Computed values

beta-Si<sub>3</sub>N<sub>4</sub>, defect pair of Si-site P and interstitial O, charge 0, spin 1/2, about Cs symmetry, nucleus: P with 1 O at 1.49 Å and 3 N at 1.66 to 1.69 Å, part of the defect, 3.0 Å from the atom with the most spin / r2SCAN on HSE06 geometries / site spin magnetisation (Voronoi-cell integration) -0.001 electrons
tetragonal HfSiO<sub>4</sub> in I4<sub>1</sub>/amd, Hf-site vacancy, charge -3, spin 1/2, about Cs symmetry, nucleus: Hf with 8 O at 1.96 to 2.36 Å, 2.35 Å from the atom with the most spin / r2SCAN on HSE06 geometries (remark: this charge is never the stable one) / site spin magnetisation (Voronoi-cell integration) -0.009 electrons
sinoite (Si<sub>2</sub>N<sub>2</sub>O), defect pair of Si-site P and interstitial H, charge -1, spin 1/2, about C1 symmetry, nucleus: Si with 1 O at 1.62 Å and 3 N at 1.72 to 1.73 Å, 2.74 Å from the atom with the most spin / DD-PBE0 on HSE06 geometries (remark: this charge is never the stable one) / site spin magnetisation (Voronoi-cell integration) 0.005 electrons
zincblende SiGe, defect pair of a Ge-site vacancy and interstitial F, an ordered alloy, charge -2, spin 1/2, about Cs symmetry, nucleus: Si with 4 Ge at 2.39 to 2.41 Å, 2.39 Å from the atom with the most spin, mean of 2 alike / DD-PBE0 on HSE06 geometries / site spin magnetisation (Voronoi-cell integration) 0.030 electrons
4H-SiC in P6<sub>3</sub>mc, defect pair of Si-site P and a Si-site vacancy, 4H polytype, charge -2, spin 1/2, on the hexagonal site of Si and the quasi-cubic site of Si, about C1 symmetry, nucleus: C with 3 Si at 1.83 Å, with the most spin / r2SCAN on HSE06 geometries / site spin magnetisation (Voronoi-cell integration) 0.627 electrons
diamond cubic Si in Fd-3m, interstitial Fe next to interstitial H, charge 0, spin 3/2, about Cs symmetry, nucleus: Si with 4 Si at 2.34 to 2.42 Å and 1 Fe at 2.49 Å, 2.49 Å from the atom with the most spin / hybrid DFT (HSE06) / site spin magnetisation (Voronoi-cell integration) 0.020 electrons / integrated s spin density inside the atomic PAW sphere -0.002 electrons / site-projected net spin of p character (PAW sphere) 0.004 electrons / d-orbital spin population in the atom's PAW sphere 0.003 electrons
monoclinic InGaZnO<sub>4</sub> in P2/m, O-site Se, Ga and Zn ordered in rows, charge +3, spin 1/2, on the O site with 1 Ga and 3 In at a mean 2.15 Å, about C1 symmetry, nucleus: Se with 1 O at 1.84 Å, 2 In at 2.50 to 2.89 Å and 1 Ga at 2.63 Å, part of the defect and with the most spin / DD-PBE0 on HSE06 geometries (remark: this charge is never the stable one) / site spin magnetisation (Voronoi-cell integration) 0.461 electrons
alpha-quartz SiO<sub>2</sub>, Si-site Sc, charge 0, spin 1/2, about C1 symmetry, nucleus: Si with 4 O at 1.59 to 1.67 Å, 1.67 Å from the atom with the most spin / DD-PBE0 on HSE06 geometries (remark: HSE06, which gave the structure, may spread the hole too far) / site spin magnetisation (Voronoi-cell integration) -0.009 electrons
monoclinic HfO<sub>2</sub>, Hf-site Mn, charge +2, spin 5/2, about C1 symmetry, nucleus: Mn with 6 O at 1.83 to 2.05 Å, part of the defect and with the most spin / PBEsol on HSE06 geometries / site spin magnetisation (Voronoi-cell integration) 2.718 electrons
ZB InP, In-site vacancy, charge 0, spin 1/2, about Cs symmetry, nucleus: In with 3 P at 2.59 to 2.70 Å and 1 In at 3.09 Å, 3.65 Å from the atom with the most spin, mean of 2 alike / r2SCAN on HSE06 geometries (remark: a lower, rearranged state exists; the state is in doubt) / site spin magnetisation (Voronoi-cell integration) 0.060 electrons
alpha-Al<sub>2</sub>O<sub>3</sub> in R-3c, Al-site Si, charge 0, spin 1/2, about C3 symmetry, nucleus: Si with 3 O at 1.73 Å, part of the defect and with the most spin / DD-PBE0 on HSE06 geometries (remark: this charge is never the stable one) / site spin magnetisation (Voronoi-cell integration) 0.519 electrons
c-In<sub>2</sub>O<sub>3</sub>, In-site Sc, charge +1, spin 1/2, on the In site with 6 O at a mean 2.19 Å, about C1 symmetry, nucleus: Sc with 6 O at 2.06 to 2.21 Å, part of the defect, 2.19 Å from the atom with the most spin / hybrid DFT (HSE06) / site spin magnetisation (Voronoi-cell integration) -0.012 electrons / integrated s spin density inside the atomic PAW sphere -0.002 electrons / site-projected net spin of p character (PAW sphere) -0.003 electrons / d-orbital spin population in the atom's PAW sphere -0.011 electrons
wurtzite GaN in P6<sub>3</sub>mc, defect pair of Ga-site Fe and a N-site vacancy, charge +2, spin 2, about Cs symmetry, nucleus: Ga with 4 N at 1.92 to 1.95 Å, 3.24 Å from the atom with the most spin / DD-PBE0 on HSE06 geometries / site spin magnetisation (Voronoi-cell integration) 0.009 electrons
monoclinic ZrO2 in P21/c, interstitial H next to interstitial H, charge +1, spin 1/2, about C1 symmetry, nucleus: Zr with 7 O at 2.07 to 2.27 Å, 3.25 Å from the atom with the most spin / hybrid DFT (HSE06) (remark: this charge is never the stable one) / site spin magnetisation (Voronoi-cell integration) 0.146 electrons / integrated s spin density inside the atomic PAW sphere 0.010 electrons / site-projected net spin of p character (PAW sphere) 0.001 electrons / d-orbital spin population in the atom's PAW sphere 0.102 electrons / f-electron spin density integrated over the atomic PAW sphere 0.001 electrons